Computed values

When a substitutional Al impurity at the Ga site neighboring a F interstitial in Ga1 In1 O4 Zn1 (P2/m, No. 10) (Ga and Zn ordered in rows, charge -1, atom: Al with 1 F at 1.82 Å and 5 O at 1.87 to 2.09 Å, part of the defect) is calculated with r2SCAN meta-GGA, the ground-state partial charge on aluminum from Bader analysis is 2.52 e.

We ran r2SCAN on r2SCAN+rVV10 geometries on a surface Al atom (bonded to 3 N, and to Cl of the adsorbate; level with the adsorbate-free surface's top heavy atom; one of 2 alike) beside intact adsorbed AlCl3 on bare AlN(10-10) (coverage 1.08 per nm²) (remark: at best metastable, as a reacted form is lower) and found that its Bader effective charge of aluminum in the ground state is 2.39 e and its Bader atomic charge q(Al) in the core-hole final state, hole charge counted is 2.61 e.

When a substitutional Al impurity at the Zr site neighboring a substitutional Si impurity at the Hf site in ordered Hf0.5Zr0.5O2 (Pc, No. 7) (polar orthorhombic phase, Hf and Zr in alternate (001) planes, charge -1, atom: Al with 6 O at 1.90 to 2.10 Å, part of the defect) is calculated with r2SCAN meta-GGA, the ground-state partial charge on aluminum from Bader analysis is 2.52 e.

When an extra Al atom in amorphous GeO2 (charge +2, mean over cells' lowest sites) is calculated with r2SCAN meta-GGA (remark: a learned potential made the glass), the net atomic charge of Al from Bader analysis is 2.60 e and the total spin moment of the cell is 1 μB.

When a surface Al atom (bonded to F and 4 O, and to N of the adsorbate; 1.7 Å below the adsorbate-free surface's top heavy atom) beside intact adsorbed pyridine on amorphous Al2O3 with 7.2 F per nm² (coverage 0.90 per nm²) is calculated with r2SCAN on r2SCAN+rVV10 geometries (remark: one small patch, and a learned potential made the glass; the surface is metastable, as it has a lower form), the Bader effective charge of aluminum in the ground state is 2.52 e and the Bader atomic charge q(Al) in the core-hole final state, hole charge counted is 2.95 e.

When a surface Al atom (bonded to 6 Ni and 3 Al, and to N of the adsorbate; 0.1 Å above the adsorbate-free surface's top heavy atom) beside intact adsorbed benzotriazole on bare (110) face of NiAl (coverage 1.08 per nm²) is calculated with r2SCAN on r2SCAN+rVV10 geometries, the Bader effective charge of aluminum in the ground state is 1.76 e and the Bader atomic charge q(Al) in the core-hole final state, hole charge counted is 0.36 e.

When a surface Al atom (bonded to 9 Al, and to Cl of the adsorbate; 0.2 Å above the adsorbate-free surface's top heavy atom; one of 2 alike) beside intact adsorbed AlCl3 on clean Al(111) (coverage 0.91 per nm²) is calculated with r2SCAN on r2SCAN+rVV10 geometries, the Bader effective charge of aluminum in the ground state is 0.41 e and the Bader atomic charge q(Al) in the core-hole final state, hole charge counted is -0.84 e.

We ran r2SCAN meta-GGA on Al_i in amorphous TiSi (relaxed from the largest voids, mean over sites) (remark: a learned potential made the glass) and found that its Bader partial charge of aluminum at rest, not at the saddle point is 1.28 e, its Bader atomic volume of Al in the relaxed resting position is 8.9 Å³, its local moment on the Al atom at its resting site is 0.0 μB and its nearest-neighbor distance of Al in the relaxed structure is 2.39 angstrom.

We ran r2SCAN meta-GGA on an Al atom (bonded to 5 O at 1.73 to 2.16 Å; 3.9 Å into the amorphous Al2O3 from the electrode's outer plane) in a stack of amorphous Al2O3 between TiN(001) electrodes with 5.2 more O per nm² (remark: one small model of the interface; the stack has a lower, rebuilt form) and found that its Bader atomic charge Q_B(Al) in the electronic ground state is 2.59 e and its core-hole-induced increase in on-site electron occupation for bands within about 1 eV of E_F is 0.00.

When Al interstitial migration in N3 Nb4 (I4/mmm, No. 139) is calculated with r2SCAN meta-GGA, the QTAIM charge of Al in the ground-state configuration is 0.74 e, the m_Al, lowest-energy state is 0.0 μB, the relaxation volume Ω_rel of the lowest-energy state is 14.0 Å³ and the nearest aluminum-niobium separation in the lowest-energy state is 2.36 angstrom.

When an Al atom (bonded to 3 C, and to O of the surface) of intact adsorbed AlMe3 on TiN(111), with a full layer of O in the places of the next N, and H on one O in three (coverage 1.08 per nm²) is calculated with r2SCAN on r2SCAN+rVV10 geometries (remark: an idealized termination), the Bader effective charge of aluminum in the ground state is 2.33 e, the Bader atomic charge q(Al) in the core-hole final state, hole charge counted is 2.46 e and the adsorbate's uptake of Bader electrons in response to core ionisation (overstates the charge transfer) is 0.28.

We ran r2SCAN meta-GGA on Al solute atom at an Ta lattice site, coherent TB on (112), in Ta (Im-3m, No. 229) (after sliding sideways from the ideal structure) and found that its Bader charge of Al at the site nearest the fault plane is 0.02 e, its d_min(Al–X) at the site nearest the fault plane, X = any neighboring atom is 2.841 angstrom, its Bader charge of Al far from the fault is -0.07 e, its distance between Al and its closest neighboring atom, far from the fault is 2.879 angstrom and its defect relaxation volume away from the fault, in the bulk-like region is -2.1 Å³.

We ran r2SCAN meta-GGA on one excess Al atom in methyl-terminated silicate glass (SiCOH) having 2 methyl groups per 3 Si atoms (charge +1, mean over cells) (remark: the glass is a bond-switching model; charge or spin leaves the guest in some cells) and found that its atoms-in-molecules charge of Al at the migration TS is 2.14 e, its total magnetization at the diffusion saddle point is 0 μB, its nearest-neighbor distance of Al at the transition state of migration is 1.56 angstrom and its strain energy of the glass at the transition state of migration is 6.64 eV.

When Al_i in amorphous La2O3 (charge +3, mean over cells' lowest sites) is calculated with r2SCAN meta-GGA (remark: a learned potential made the glass), the net atomic charge of Al from Bader analysis is 2.55 e and the total spin moment of the cell is 0 μB.

When a surface Al atom (bonded to 6 Ru and 3 Al, and to C and Mo of the adsorbate; 0.1 Å below the adsorbate-free surface's top heavy atom) beside reacted Mo(CO)6 (split into C5MoO5 (on Al and Ru) and CO (on Al and Ru)) on bare (110) face of RuAl (coverage 1.00 per nm²) is calculated with r2SCAN on r2SCAN+rVV10 geometries (remark: other products may be lower), the Bader effective charge of aluminum in the ground state is 2.02 e and the Bader atomic charge q(Al) in the core-hole final state, hole charge counted is 0.69 e.

We ran r2SCAN meta-GGA on Al_i in amorphous Ta2O5 (charge +3, mean over cells) (remark: a learned potential made the glass) and found that its Q_Bader(Al) at the initial minimum of the migration path is 2.60 e, its initial-state total magnetic moment for migration is 0 μB, its first-neighbor distance of Al at the starting point of the migration path is 1.76 angstrom and its strain energy of the glass in the initial state of migration is 5.23 eV.

We ran r2SCAN meta-GGA on Al migration by the interstitial mechanism in W2N (I41/amd) and found that its QTAIM charge of Al in the ground-state configuration is 1.63 e, its m_Al, lowest-energy state is 0.0 μB, its relaxation volume Ω_rel of the lowest-energy state is 21.2 Å³, its nearest aluminum-tungsten separation in the lowest-energy state is 2.29 angstrom and its nearest aluminum-nitrogen separation in the lowest-energy state is 2.70 angstrom.

When Al on Ru's site in amorphous Ru50Ta50 (mean over sites) is calculated with r2SCAN meta-GGA (remark: a learned potential made the glass), the net atomic charge of Al from Bader analysis is 1.53 e, the Al Bader volume is 7.2 Å³, the magnetic moment per Al atom is 0.0 μB and the distance from Al to its nearest neighbor is 2.49 angstrom.

We ran r2SCAN meta-GGA on an Al atom (bonded to 5 O at 1.78 to 1.95 Å; 3.3 Å into the amorphous Al2O3 from the electrode's outer plane) in a stack of amorphous Al2O3 between TaN(001) electrodes with 4.8 more O per nm² (remark: one small model of the interface; the stack has a lower, rebuilt form) and found that its Bader atomic charge Q_B(Al) in the electronic ground state is 2.60 e and its core-hole-induced increase in on-site electron occupation for bands within about 1 eV of E_F is 0.00.

We ran r2SCAN meta-GGA on an Al atom (bonded to 4 O at 1.77 to 1.85 Å; 3.6 Å into the amorphous Al2O3 from the electrode's outer plane) in a stack of metal-insulator-metal structure with W(110) electrodes and an amorphous Al2O3 dielectric (remark: one small model of the interface; the stack has a lower, rebuilt form) and found that its Bader atomic charge Q_B(Al) in the electronic ground state is 2.58 e and its core-hole-induced increase in on-site electron occupation for bands within about 1 eV of E_F is 0.03.

We ran r2SCAN meta-GGA on a substitutional Al impurity at the Ga site neighboring a H interstitial in wurtzite GaN (charge -1, atom: Al with 1 H at 1.76 Å and 4 N at 1.92 to 1.99 Å, part of the defect) and found that its ground-state partial charge on aluminum from Bader analysis is 2.42 e.

We ran r2SCAN meta-GGA on an extra Al atom in organosilicate glass (SiCOH) with CH2 as a quarter of its bridges (charge +3, mean over cells' lowest sites) (remark: the glass is a bond-switching model) and found that its net atomic charge of Al from Bader analysis is 2.60 e and its total spin moment of the cell is 0 μB.

We ran r2SCAN meta-GGA on an extra Al atom in hydrogenated amorphous silicon carbonitride (SiCN:H) with 21% H (charge 0, mean over cells) (remark: the glass is a bond-switching model; charge or spin leaves the guest in some cells) and found that its atoms-in-molecules charge of Al at the migration TS is 1.73 e, its total magnetization at the diffusion saddle point is 1 μB, its nearest-neighbor distance of Al at the transition state of migration is 1.86 angstrom and its strain energy of the glass at the transition state of migration is 4.72 eV.

When Al_i in amorphous WO3 (charge +3, mean over cells) is calculated with r2SCAN meta-GGA (remark: a learned potential made the glass), the atoms-in-molecules charge of Al at the migration TS is 2.60 e, the total magnetization at the diffusion saddle point is 0 μB, the nearest-neighbor distance of Al at the transition state of migration is 1.77 angstrom and the strain energy of the glass at the transition state of migration is 6.38 eV.